Simulation summary

crystal & case & theory & remark & Hf 4f7/2 core-level binding energy (CLBE, from the surface's pre-adsorption vacuum level, aligned to one measured peak) [eV] \\
\hline
fluorinated (-111) face of monoclinic-phase HfO$_{2}$ carrying 18.3 fluorine atoms per square nanometer & surface Hf atom (bonded to 3 O and 4 F, and to F of the adsorbate; 2.2 Å below the adsorbate-free surface's top heavy atom) beside intact adsorbed hexafluorobutadiene, coverage 0.76 × 10¹⁴ cm⁻² & HSE06 ΔSCF on r2SCAN+rVV10 geometries & its lab check passed, but had no case like this; the surface is metastable, as it has a lower form; its calibration, in a metal, may not carry over; less sure, as electrons probably drifted into a level that the hole pulls down; less sure for a transition metal in a compound & 25.00 \\